Simulation summary

formula, system, method, remark, result
non-crystalline In-Zn oxide of metal composition In:Zn = 5:1, "O atom (bonded to 2 In and 1 Zn; 1.75 Å from the defect) at interstitial H (charge -1; as a hydroxyl; nearest metals In at 2.6 Å, In at 2.6 Å, In at 2.7 Å, Zn at 2.9 Å and In at 2.9 Å)", r2SCAN meta-GGA, "such values missed their lab check; a learned potential made the glass; it may ionize in a larger cell; metals trap two of the electrons, and in HSE06 such forms are almost never as stable as charge +1; includes a lasting rearrangement of the glass", C_Q (e²qQ/h) of ¹⁷O 3.17 MHz; asymmetry parameter of the nuclear quadrupole interaction 0.53
non-crystalline In-Zn oxide of metal composition In:Zn = 1:5, "O atom (bonded to 4 Zn; 2.80 Å from the defect) at an O vacancy holding one H (charge -1; as H on metal; the missing O was bonded to 4 Zn; nearest metals Zn at 1.9 Å, Zn at 1.9 Å, Zn at 2.0 Å, Zn at 2.5 Å and In at 3.0 Å)", LAK on r2SCAN geometries, "such values missed their lab check; a learned potential made the glass; it may ionize in a larger cell; metals trap two of the electrons, and in HSE06 such forms are almost never as stable as charge +1", C_Q (e²qQ/h) of ¹⁷O 4.05 MHz
amorphous 2:3:1 indium-gallium-zinc oxide, "O atom (bonded to 1 In and 2 Ga at 1.91 to 2.11 Å), pristine, quenched model 8", LAK on r2SCAN geometries, such values missed their lab check; a learned potential made the glass, C_Q (e²qQ/h) of ¹⁷O 4.69 MHz
reaction Cu(dmap)2* → Cu(CH₃N(CH₃)CH₂CH(CH₂)O)(dmap)* + H* on Al-terminated θ-CuAl₂(001) precovered with 2.7 C₂H₅ per nm², "1.83 nm² cell, dmap: 1-dimethylamino-2-propoxide", rev-vdW-DF2, this method missed its lab check on clean surfaces' barriers; the surface itself rearranges; an adsorbed state may be short-lived, activation barrier relative to the adsorbed reactant 1.55 eV